Simulation summary

Task: estimate the HSE06 result for interstitial Ag in GaAl7N8 (Cm) (an ordered alloy).
Answer: nearest-neighbour Ag–N distance, charge state +2 2.04 Å, nearest-neighbour Ag–N distance, charge state +1 2.03 Å and nearest-neighbour Ag–N distance, charge state -1 2.00 Å